Formula	Space group	System	Method	Average coefficient of linear thermal expansion between 300 K and 1200 K from MD simulations using a universal machine-learning potential [10⁻⁶/K]	Axial CTE anisotropy α_max − α_min (300–1200 K, universal MLIP MD) [10⁻⁶/K]
LuIrSi	Pnma	temperature: 1200	PET-MAD	11.7	5.4